HSE06 predicts that C22H28MgN2O10 (P-1) has a calculated bandgap of 3.6 eV.

HSE06 predicts that MgTe (Cmcm) has a calculated bandgap of 3.2 eV. In experiments on MgTe (phase not stated), the band gap is 3.49 eV.

HSE06 gives Hg2ReO5(OH) (Cm) a calculated bandgap of 3.8 eV.

HSE06 gives CaMnInBr5 (C2/c) a calculated bandgap of 4.1 eV.

HSE06 gives Rb3Li2PuBr9 (P-3m1) a calculated bandgap of 1.4 eV.

r2SCAN+rVV10 gives PuC10O2N2H10Cl4 (P-1) a calculated bandgap of 1.6 eV.

r2SCAN gives Ni3Al2B2 (Cmmm) a calculated bandgap of 0.0 eV.

HSE06 predicts that C10H15ClN4OSZn (P-1) has a calculated bandgap of 2.7 eV.

HSE06 gives C28H26N4O10S2 (P-1) a calculated bandgap of 2.6 eV.

r2SCAN predicts that Hf3Fe4Ge4 (Immm) has a calculated bandgap of 0.0 eV.

r2SCAN+rVV10 gives Ca5Po4Se (Immm) a calculated bandgap of 1.6 eV.

HSE06 gives BiPS4 (P2_1/c) a calculated bandgap of 2.8 eV.

HSE06 gives Sr2Mn3(HPO4)2(PO4)2 (P21/c) a calculated bandgap of 5.2 eV.

HSE06 gives Li3NiMn3O8 (P-1) a calculated bandgap of 2.0 eV.

r2SCAN predicts that HfPtAu2 (Pmmn) has a calculated bandgap of 0.0 eV.

r2SCAN predicts that La4Y11S22 (C2/m) has a calculated bandgap of 0.0 eV.